Task: estimate the DFT (PBEsol) result for the Mo-Pt-Ga compound Mo₆PtGa in No. 200.
Answer: electron-phonon resistivity at 300 K 45.9 μΩ·cm

Task: estimate the DFT (r2SCAN) result for Ta3WSi2 in Fmm2.
Answer: electron-phonon resistivity at 300 K 45.4 μΩ·cm

Q: What does DFT (PBEsol) give for AuC₂PV₄ in No. 187?
A: The electron-phonon resistivity at 300 K is 35.9 μΩ·cm.

Task: estimate the DFT (r2SCAN) result for the Y-Ru-Pt compound Y₃Ru₂Pt in No. 123.
Answer: electron-phonon resistivity at 300 K 7.1 μΩ·cm

Task: estimate the DFT (PBEsol) result for the Mo-Zn compound Mo₃Zn in No. 223.
Answer: electron-phonon resistivity at 300 K 77.4 μΩ·cm

Q: What does DFT (r2SCAN) give for the Ti-Nb compound TiNb₂ in No. 227 (in the TiW₂ lattice) (remark: doubtful)?
A: The electron-phonon resistivity at 300 K is 75.0 μΩ·cm.

Q: What does DFT (r2SCAN) give for the V-Ni-Ga compound VNiGa in No. 107?
A: The electron-phonon resistivity at 300 K is 22.7 μΩ·cm.

Task: estimate the DFT (r2SCAN) result for Hf4Ga2CN in P-3m1 (on the lattice of Ti4Ga2CN).
Answer: electron-phonon resistivity at 300 K 18.1 μΩ·cm

Task: estimate the DFT (r2SCAN) result for the Nb-Ni-Al compound NbNi₂Al in No. 123 (in the NbPd₂Al lattice).
Answer: electron-phonon resistivity at 300 K 26.0 μΩ·cm

Task: estimate the DFT (PBEsol) result for the Mo-Al compound Mo₂Al in No. 164.
Answer: electron-phonon resistivity at 300 K 14.1 μΩ·cm

Q: What does DFT (PBEsol) give for strontium iridium gallium germanide (Sr₂Ir₂GaGe) in No. 99?
A: The electron-phonon resistivity at 300 K is 35.1 μΩ·cm.

Experiment gives Ni2Si (orthorhombic, Pnma) a resistivity of 25 μΩ cm (approximate).
Task: estimate the DFT (PBEsol) result for nickel silicide (Ni₂Si) in No. 189.
Answer: electron-phonon resistivity at 300 K 12.9 μΩ·cm

Q: What does DFT (r2SCAN) give for titanium gold boride (TiAuB) in No. 164?
A: The electron-phonon resistivity at 300 K is 35.5 μΩ·cm.

Q: What does DFT (r2SCAN) give for Nb2Ti2CN3 in Pm (remark: doubtful)?
A: The electron-phonon resistivity at 300 K is 107.0 μΩ·cm.

Q: What does DFT (PBEsol) give for MgW4AlC2 in P-6m2?
A: The electron-phonon resistivity at 300 K is 29.7 μΩ·cm.

Q: What does DFT (PBEsol) give for the Ba-Ca-Cu-Al compound BaCaCuAl in No. 160?
A: The electron-phonon resistivity at 300 K is 66.2 μΩ·cm.

Q: What does DFT (PBEsol) give for Pt7Pd in Fm-3m?
A: The electron-phonon resistivity at 300 K is 9.1 μΩ·cm.

Task: estimate the DFT (r2SCAN) result for the Hf-Zr-In compound HfZrIn in No. 107.
Answer: electron-phonon resistivity at 300 K 44.6 μΩ·cm

Task: estimate the DFT (PBEsol) result for zirconium niobium carbide (Zr₂NbC₃) in No. 139.
Answer: electron-phonon resistivity at 300 K 20.8 μΩ·cm

Q: What does DFT (r2SCAN) give for zirconium tantalum silicide (ZrTaSi) in No. 139?
A: The electron-phonon resistivity at 300 K is 18.5 μΩ·cm.

Q: What does DFT (r2SCAN) give for Co₂GeNiSi in No. 187?
A: The electron-phonon resistivity at 300 K is 17.7 μΩ·cm.

Task: estimate the DFT (PBEsol) result for calcium aluminum nitride (Ca₃AlN) in No. 221 (in the Ca₃GaN lattice).
Answer: electron-phonon resistivity at 300 K 31.5 μΩ·cm

Task: estimate the DFT (PBEsol) result for GeInTe₂ in No. 166 (under biaxial strain of -1.5% in the (0001) plane).
Answer: electron-phonon resistivity at 300 K 34.2 μΩ·cm

Q: What does DFT (PBEsol) give for hafnium scandium boride (HfScB₄) in No. 191 (superlattice with a 1 + 1 repeat)?
A: The electron-phonon resistivity at 300 K is 6.9 μΩ·cm.

Task: estimate the DFT (PBEsol) result for the Ti-Ni-Cu compound Ti₄NiCu in No. 123.
Answer: electron-phonon resistivity at 300 K 27.3 μΩ·cm

Q: What does DFT (PBEsol) give for ordered NbW₀.₅Mo₁.₅ in No. 35?
A: The electron-phonon resistivity at 300 K is 7.4 μΩ·cm.

Task: estimate the DFT (r2SCAN) result for the Ca-Cu-Al compound CaCuAl in No. 129 (in the CaPtAl lattice).
Answer: electron-phonon resistivity at 300 K 13.0 μΩ·cm

Q: What does DFT (r2SCAN) give for the Hf-V-Al compound HfVAl₂ in No. 123?
A: The electron-phonon resistivity at 300 K is 20.5 μΩ·cm.

Task: estimate the DFT (PBEsol) result for the W-Ru-Pd compound WRu₂Pd in No. 123.
Answer: electron-phonon resistivity at 300 K 11.2 μΩ·cm

Q: What does DFT (r2SCAN) give for BaPdAlSi2 in I-4m2?
A: The electron-phonon resistivity at 300 K is 35.4 μΩ·cm.

Task: estimate the DFT (PBEsol) result for the Rh-Cu-Al compound RhCu₂Al₄ in No. 166.
Answer: electron-phonon resistivity at 300 K 14.6 μΩ·cm

Q: What does DFT (PBEsol) give for lanthanum cobalt iridium germanide (LaCoIrGe₂) in No. 119?
A: The electron-phonon resistivity at 300 K is 19.0 μΩ·cm.